Q: What does PBEsol+U give for monoclinic Sr2InIrO6 (C2/m, #12)?
A: The highest polar longitudinal frequency is 697 cm-1.

Q: What does r2SCAN give for rhombohedral BaC2O2N2 (R-3c, #167)?
A: The highest polar longitudinal frequency is 1568 cm-1.

Task: estimate the r2SCAN result for rhombohedral Sm(HCO2)3 (R3m, #160).
Answer: highest polar longitudinal frequency 3052 cm-1

Task: estimate the r2SCAN and r2SCAN+rVV10 result for orthorhombic SrLaCuSe3 (Cmcm, #63).
Answer: highest polar longitudinal frequency 214 cm-1

Task: estimate the r2SCAN and r2SCAN+rVV10 result for CsHf2Br9 (P2/c).
Answer: highest polar longitudinal frequency 251 cm-1

Task: estimate the r2SCAN result for monoclinic SrTaF7 (P2_1/m, #11).
Answer: highest polar longitudinal frequency 664 cm-1

Task: estimate the r2SCAN result for beta-Si3N4 (P6_3/m, #176).
Answer: highest polar longitudinal frequency 1144 cm-1

Task: estimate the r2SCAN+U and HSE06 result for tetragonal La2Mo2O7 (I4_1/a, #88).
Answer: highest polar longitudinal frequency 639 cm-1

Task: estimate the r2SCAN result for orthorhombic BaGeOF4 (Pbcm, #57).
Answer: highest polar longitudinal frequency 852 cm-1

Task: estimate the r2SCAN result for wolframite-type MgWO4 (P2/c, #13).
Answer: highest polar longitudinal frequency 924 cm-1

Task: estimate the r2SCAN result for monoclinic PtP2O7 (P2_1/c, #14).
Answer: highest polar longitudinal frequency 1185 cm-1

Task: estimate the r2SCAN and r2SCAN+rVV10 result for orthorhombic BaLaAgS3 (Cmcm, #63).
Answer: highest polar longitudinal frequency 283 cm-1

Task: estimate the r2SCAN result for Sr2NbWN5 (Cmc21).
Answer: highest polar longitudinal frequency 951 cm-1

Q: What does r2SCAN and r2SCAN+rVV10 give for rhombohedral Ge8Te7Se (R3m, #160)?
A: The highest polar longitudinal frequency is 191 cm-1.

Task: estimate the r2SCAN result for monoclinic Sr2Zn2As3 (C2/m, #12).
Answer: highest polar longitudinal frequency 222 cm-1

Task: estimate the r2SCAN+U and HSE06 result for MgMnGaO4 (P4122).
Answer: highest polar longitudinal frequency 763 cm-1

Q: What does r2SCAN and HSE06 give for cubic NpO2 (Fm-3m, #225)?
A: The highest polar longitudinal frequency is 584 cm-1.
When it is measured, the zone-centre LO phonon is 568 cm⁻¹ (1LO Raman band, Raman spectroscopy).

Task: estimate the r2SCAN and r2SCAN+rVV10 result for trigonal Mo2Te3Se (P3m1, #156).
Answer: highest polar longitudinal frequency 319 cm-1

Task: estimate the r2SCAN+U and HSE06 result for VPO4 (Pnma).
Answer: highest polar longitudinal frequency 1274 cm-1

Task: estimate the r2SCAN result for Tm(SeO3)F (P21/c).
Answer: highest polar longitudinal frequency 876 cm-1

Task: estimate the r2SCAN and r2SCAN+rVV10 result for GeTeSe (P1).
Answer: highest polar longitudinal frequency 296 cm-1

Q: What does r2SCAN and r2SCAN+rVV10 give for orthorhombic Ba2AlSbSe5 (Cmc2_1, #36)?
A: The highest polar longitudinal frequency is 393 cm-1.

Q: What does r2SCAN and HSE06 give for monoclinic Ba3SrRu2O9 (C2/c, #15)?
A: The highest polar longitudinal frequency is 765 cm-1.

Q: What does r2SCAN+U and HSE06 give for glaserite-type Na3Fe(PO4)2?
A: The highest polar longitudinal frequency is 1180 cm-1.